First-principles data

Compound & Symmetry & Case & Method & Result \\
\hline
trigonal Sn3Se4Te2 & P-3m1 & at the lattice parameters of Pt3Se4Te2 & r2SCAN+rVV10 & mean NN distance 2.716 angstrom; average of the 6 shortest interatomic distances from the Sn site 2.736 angstrom \\
tetragonal LuNbSi & P4/nmm & at the lattice parameters of YNbSi & DFT-PBEsol & mean NN distance 2.800 angstrom; average of the 13 shortest interatomic distances from the Lu site 3.281 angstrom \\
trigonal Mg2HgZn3Te6 & P3m1 & at the lattice parameters of Cd2HgZn3Te6 & DFT-r2SCAN & mean NN distance 2.710 angstrom; average of the 4 shortest interatomic distances from the Mg site 2.785 angstrom \\
In3Ga2P4As & Imm2 & -1.5% biaxial strain in the (001) plane, other dimensions held & DFT-HSE06 & mean NN distance 2.441 angstrom; shortest bond length from In to its first coordination sphere 2.512 angstrom; distance from In to its farthest first-shell neighbor 2.580 angstrom \\
trigonal Zr3Hf2NbN6 & P3m1 & at the lattice parameters of Zr3Ti2NbN6 & DFT-r2SCAN & mean NN distance 2.209 angstrom; average of the 6 shortest interatomic distances from the Hf site 2.198 angstrom \\
tetragonal La2TiNbGe2 & P-4m2 & at the lattice parameters of Y2TiNbGe2 & DFT-r2SCAN & mean NN distance 2.794 angstrom; average of the 9 shortest interatomic distances from the La site 3.256 angstrom \\
MnP-type NiSi & Pnma & +2.25% uniaxial deformation along [010], cell otherwise fixed & DFT-r2SCAN & mean NN distance 2.273 angstrom; shortest bond length from Ni to its first coordination sphere 2.273 angstrom; distance from Ni to its farthest first-shell neighbor 2.727 angstrom \\
CaBi2O6 & P-31m & +1% biaxial strain in the (0001) plane, other dimensions held & DFT-HSE06 & mean NN distance 2.142 angstrom; shortest bond length from Ca to its first coordination sphere 2.452 angstrom; distance from Ca to its farthest first-shell neighbor 2.452 angstrom \\
orthorhombic In4GaAsBi4 & Imm2 & at the lattice parameters of In4GaAsSb4 & DFT-r2SCAN & mean NN distance 2.735 angstrom; average of the 4 shortest interatomic distances from the Bi site 2.796 angstrom \\
orthorhombic Ba2GeS4 & Ama2 & at the lattice parameters of Ba2SiS4 & DFT-r2SCAN & mean NN distance 2.443 angstrom; average of the 4 shortest interatomic distances from the Ge site 2.226 angstrom \\
trigonal ZrPt2S2Se4 & P3m1 & +4.5% shear, axes [11-20] and [1-100] & r2SCAN+D3(BJ) & mean NN distance 2.502 angstrom; shortest bond length from S to its first coordination sphere 2.409 angstrom; distance from S to its farthest first-shell neighbor 2.573 angstrom \\
trigonal TeP2O6F2 & P-3 & (0001) in-plane biaxial strain of +1%, no out-of-plane cell relaxation & HSE06+D3 & mean NN distance 1.574 angstrom; shortest bond length from Te to its first coordination sphere 2.136 angstrom; distance from Te to its farthest first-shell neighbor 2.136 angstrom \\
monoclinic YIn2Te2S2 & Cm & at the lattice parameters of ScIn2Te2S2 & DFT-r2SCAN & mean NN distance 2.774 angstrom; average of the 3 shortest interatomic distances from the Y site 2.717 angstrom \\
rhombohedral Co2NiIn2 & R3m & at the lattice parameters of Co2NiAl2 & DFT-r2SCAN & mean NN distance 2.408 angstrom; average of the 14 shortest interatomic distances from the In site 2.639 angstrom \\
α-GeTe & R3m & +1.8% shear strain between [11-20] and [1-100] & DFT-r2SCAN & mean NN distance 2.805 angstrom; shortest bond length from Te to its first coordination sphere 2.805 angstrom; distance from Te to its farthest first-shell neighbor 3.324 angstrom \\
tetragonal ZnNiP & I4/mmm & at the lattice parameters of MgNiP & DFT-r2SCAN & mean NN distance 2.452 angstrom; average of the 9 shortest interatomic distances from the Zn site 2.654 angstrom \\